Calculated properties

With r2SCAN meta-GGA, we obtain for the 11 non-hydroxyl O atoms (those within 4 Å of the defect) at interstitial H (charge -1; as a hydroxyl; nearest metals In at 2.3 Å, Ga at 2.5 Å, In at 2.5 Å, Ga at 2.8 Å and Zn at 3.0 Å) in a-InGaZnO$_{4}$ (cooling rate 3 K/ps) (remark: not checked against measurements; a learned potential made the glass; metals trap two of the electrons, and in HSE06 such forms are almost never as stable as charge +1; without the cell's charged background, about 0.2 eV higher per unit of positive charge) an average initial-state O 1s BE shift vs. the same atoms in the defect-free cell of 0.13 eV.